MnLiCl3 in R-3 by DD-RSH-CAM => net spin moment 1.0 μ_B/atom
GaZnRhIr in F-43m by HSE12 => electronic DOS in a window of about ±0.2 eV centered on the Fermi energy 0.188 states/eV per atom, mean carrier speed at the Fermi energy 11.85 10⁵ m/s
Zn2MgS3(100) in I-4m2, 7.7 Å slab by r2SCAN+D4 => IP 6.5 eV
CuNiCoTi(110) in P4mm, 8.4 Å slab by EAM (force field) => surface energy γ 1.6 J/m²
GaIn3ScN5(11-20) in R3m, 6.9 Å slab by DFT (r2SCAN) => IP 5.0 eV
Pb3CdSeTe3 in Cm, (010) surface, 11.0 Å film by DFT (r2SCAN) => surface energy γ 0.4 J/m²
La4Mg3 in P2/m, neutral lanthanum vacancy defect (14-fold site), 28-atom cell, Mg-rich growth conditions by PET-OMAD-S (machine-learned potential) => formation energy 0.7 eV
MgZn3O4 in P21/m, neutral O vacancy (next to 6 Zn), 32-atom cell, from the pure elements by DFT-PBEsol => formation energy 4.2 eV
Al4Co5Ti in P4/mmm by PBEsol+DMFT => largest paramagnetic-state d-shell local moment at long times 0.215 μB, largest instantaneous d-shell magnetic moment 1.592 μB, quasiparticle mass renormalisation 1.445
Hf2CrRh in P4/mmm by hybrid DFT (HSE06) => net spin moment 0.3 μ_B/atom
Mo2S2TeSe in Imm2 by DFT (r2SCAN) => average volume per atom 21 A^3/atom
TiSc3N4 in Cmmm by r2SCAN+rVV10 => electronic DOS in a window of about ±0.4 eV centered on the Fermi energy 0.189 states/eV per atom
SiGe7 in Amm2 by DFT (r2SCAN) => average nearest-neighbor distance around Ge (CN = 4) 2.453 Å
CuAuZr in P-6m2, zinc at the copper position, site fraction 1/12 by hybrid DFT (HSE06) (remark: doubtful: it includes the strain energy of another functional's geometry) => substitution energy E_sub -0.5 eV
VSr2N3 in C2/c, tantalum at the vanadium position, site fraction 1/4 by DFT (r2SCAN) => substitution energy E_sub 0.2 eV
TiNbGa6 in P4/mmm, Si substituting for Ga (next to 8 Ga and 4 Nb), 1 in 24 by DFT-PBEsol => substitution energy E_sub 0.2 eV
CrSc2C2(001) in C2/m, 11.0 Å slab by HSE03 (remark: doubtful: it includes the strain energy of another functional's geometry) => surface energy γ 2.1 J/m²
CdPb2Se3(10-10) in P-3m1, 7.3 Å slab by r2SCAN+rVV10+SOC (remark: doubtful: it includes the strain energy of another functional's geometry) => surface energy γ 0.5 J/m²
AlCo2Ge in Fm-3m by DFT (r2SCAN) => electronic DOS in a window of about ±0.4 eV centered on the Fermi energy 0.306 states/eV per atom, spin polarisation of the electronic states near the Fermi level 37.37 %, maximum local spin moment 0.801 μB
LiNbO3-type ZnSnO3 in R3c by B1WC => calculated widest gap in the density of states around E_F 2.843 eV, calculated energy of the lowest unoccupied state relative to the highest occupied state 2.843 eV [measured: band gap 3.4 eV]
Sn2GeSe6 in C2/m, sheet, 1 layer by rev-vdW-DF2 => E_vac − E_CBM 5.7 eV
AuPt2CaO6 in C2/m, fluorine at the oxygen position (3-fold site), site fraction 1/18 by mBEEF (remark: doubtful: it includes the strain energy of another functional's geometry) => substitution energy E_sub 0.4 eV
IrLaO4 in P2_1/c by DFT-PBEsol => wavenumber of the lowest-lying optical phonon at the Brillouin zone centre (negative if imaginary) 30.25 cm⁻¹
Ag3Pt(010) in C2/m, 8.5 Å slab by hybrid DFT (HSE06) => calculated E_g 0.0 eV